Calculated properties

## clean surface of InGaZnO4 in the amorphous phase, N atom (bonded to 2 C and Si, and to Zn of the surface) of intact adsorbed SiH3(NMe2), coverage = 0.86/nm2
r2SCAN ΔSCF on r2SCAN+rVV10 geometries results
remark: not checked against measurements; one small patch, and a learned potential made the glass; at best metastable, as a reacted form is lower
core-level N 1s binding-energy shift (relative to N bonded to 2 C and Si in gaseous SiH3(NMe2)): 0.17 eV
initial-state part of the N 1s shift (relative to N bonded to 2 C and Si in gaseous SiH3(NMe2)): 1.92 eV
final-state (screening) part of the N 1s shift (relative to N bonded to 2 C and Si in gaseous SiH3(NMe2)): -1.75 eV

## AlH3(N(CH3)3) adsorbed on Ni(111)
rev-vdW-DF2 results
remark: this method missed its lab check on binding energies
free energy of adsorption with harmonic vibrational contributions at 200 °C and 10 Pa: -1.65 eV
free energy of adsorption with harmonic vibrational contributions at 300 °C and 10 Pa: -1.39 eV
free energy of adsorption with harmonic vibrational contributions at 400 °C and 10 Pa: -1.13 eV

## amorphous In-Ga-Zn oxide (In:Ga:Zn = 5:1:3), O atom (bonded to 4 In; to 3 In without the defect; 3.93 Å from the defect) at an O vacancy holding one H (charge +1; as H on metal; the missing O was bonded to 3 In and 1 Zn; nearest metals In at 2.0 Å, In at 2.2 Å, Zn at 2.2 Å, In at 2.7 Å and In at 3.5 Å)
r2SCAN results
remark: not checked against measurements; a learned potential made the glass; without the cell's charged background, about 0.2 eV higher per unit of positive charge; with the core hole its sign may differ
O 1s binding energy shift without final-state effects, relative to the O average in the defect-free film: 0.16 eV
defect-induced initial-state shift in the O 1s binding energy of the same atom: 0.17 eV

## Si(111), with one H on each top Si atom, etch step (*Si)SiI3 + H2O(g) → *SiH + SiI3(OH)(g) (H2O breaking the last Si-Si back bond), 1.15 nm² cell
RPBE//r2SCAN+rVV10 results
remark: not checked against measurements
reactant adsorption energy (negative if bound): 0.04 eV
ΔE_rxn with reactants and products at infinite separation: -1.19 eV
reaction energy before product desorption (relative to isolated reactants): -1.00 eV
desorption energy E_des of the volatile product: -0.20 eV

## gas-phase dissociative ionization e⁻ + In(CH2SiMe3)Cl2 → InCl2 + CH2SiMe3⁺ (rearranged) + 2 e⁻
B2GP-PLYP-D3(BJ)//ωB97X-D3(BJ) results
remark: not checked against measurements
thermochemical reaction threshold ΔE(0 K): 9.24 eV

## interstitial H in a non-crystalline In-Ga-Zn mixed oxide (In:Ga:Zn = 10:1:1 by moles of metal), charge 0, H coordinated by Zn at 1.75 Å and In at 2.23 Å, nearest-neighbour O of H at 2.20 Å
r2SCAN results
remark: a learned potential made the glass
H Bader charge: -0.17 e

## a-SiO2 surface at a coverage of 4.1 OH/nm², band of the antisymmetric Si-O stretch of O bonded to two Si (one mode per cell) at the reacting site before the step O-H* + O-SiCl3* → (O)2SiCl2* + HCl (earlier: SiCl4 binds at O-H and loses Cl as HCl), slab model with a cell area of 1.5 nm²
r2SCAN+rVV10 results
remark: one small patch, and a learned potential made the glass
average bond length for the stretching mode: 1.622 angstrom
k∥ (Cartesian, interatomic, along the bond): 25.6 eV/Å²
weight of the assigned motion in the band: 68 %

## isolated slab with 3 metal-atom layers built from bulk antipolar Pbca HfO2 in the (210) orientation, orientation given in the axes of a 10.0 × 5.2 × 5.0 Å cell, both faces clean
LDA on r2SCAN+rVV10 geometries results
remark: not checked against measurements
ΔE_bulk of the parent phase relative to the m-phase (P21/c): 28.9 meV per cation

## hydroxylated monoclinic ZrO2 (-111) surface with a bridging OH density of 4.5 nm⁻², reaction O-H* + MoO2Br2 → O-MoO2Br* + HBr, 1.33 nm² periodic slab, gas held at 10 Pa
transition-state theory on r2SCAN+rVV10 results
remark: this method missed its lab check on sticking probabilities; includes a rearrangement of the surface; the adsorbed molecule has a nearly broken bond; with estimated vibrations
kB T² d ln k/dT for the reaction from the adsorbed state at 250 °C: 0.52 eV
log10 of the first-order pre-exponential factor for reaction of the adsorbed species in s⁻¹ at 250 °C: 11.8
log10[k(250 °C)/s⁻¹] for the adsorbed precursor state reacting: 6.7

## the reaction Ni(CH3N(CH3)CH2CHN(CH3)CH3)Cl2* → NiCl2* + CH3N(CH3)CH2CHN(CH3)CH3* on Si-terminated NiSi2(111)
rev-vdW-DF2 results
remark: this method puts whole depositions too far uphill
ΔEr (each adsorbed species calculated separately): -1.52 eV

## tetragonal perovskite lead(II) titanate, substitutional W impurity at the Pb site (W_Pb)
DD-RSH-CAM results
remark: spin-orbit coupling matters here, and is left out; less sure for a partly filled d or f shell
(+4/+3) level relative to the valence band maximum: 1.26 eV
(+4/+3) level's depth below the conduction band minimum: 2.62 eV
(+3/+2) level relative to the valence band maximum: 1.93 eV
(+3/+2) level's depth below the conduction band minimum: 1.95 eV

## Al5W [P6322], 0.2 at.% excess Al
r2SCAN + dilute-defect thermodynamics results
remark: this method missed its lab check on diffusion in compounds; a lower path may exist
Q_eff ∥ c (300 °C, W antisite-vacancy pair, formation + migration): 7.05 eV

## amorphous In-Ga-Zn oxide (In:Ga:Zn = 2:1:1), O atom (neighbours In at 2.05 Å (which has 5 O), In at 2.10 Å (5 O), In at 2.12 Å (4 O); 2.32 Å from the defect) at an O vacancy (charge +1; the missing O was bonded to 3 In; nearest metals In at 1.8 Å, In at 2.1 Å, In at 2.3 Å, In at 3.1 Å and Ga at 3.3 Å)
HSE06 on r2SCAN geometries results
remark: a learned potential made the glass; it may ionize in a larger cell; this form is never the stable one in HSE06
s-like net spin within the atom's PAW radius: 0.011 electrons
p-projected spin density integrated over the atomic PAW sphere: 0.031 electrons

## zincblende Si0.5Ge0.5, substitutional Y impurity at the Si site (Y_Si), ordered compound, not a random alloy, M_tot(q = +1) = 0 μB, M_tot(q = 0) = 1 μB
HISS results
remark: one vibration describes it poorly; such barriers missed their lab check, and real ones can be far lower
classical hole-capture energy barrier from the crossing of the configuration-coordinate curves, initial charge 0: 0.05 eV

## the gas-phase dissociative electron attachment e⁻ + VO2 → VO⁻ + O
CCSD(T)//ωB97X-D3(BJ) results
remark: not checked against measurements; some of this molecule's thresholds have a large triples correction; spin-contaminated
thermochemical reaction threshold ΔE(0 K): 4.53 eV

## 3C-SiC [F-43m], B on C's site next to B on Si's site, in its lowest form at each charge
HSE06 results
remark: not checked against measurements
lowest principal value of the elastic dipole tensor for q = +1, EF = E_VBM (positive = expansive): -5.0 eV
intermediate principal value of the force dipole tensor (elastic dipole, positive for dilation of the crystal) in the +1 charge state, EF at the valence band top: 0.0 eV
highest principal component of the elastic dipole tensor, P_max (charge state +1, Fermi level at the valence band maximum, positive for expansion of the host): 2.2 eV